Within optB88-vdW, Mo<sub>2</sub>NbW<sub>5</sub> in Cmmm, no. 65 (with the lattice vectors of Ta<sub>2</sub>NbW<sub>5</sub>) is found to have a theoretical E<sub>g</sub> of 0.00 eV.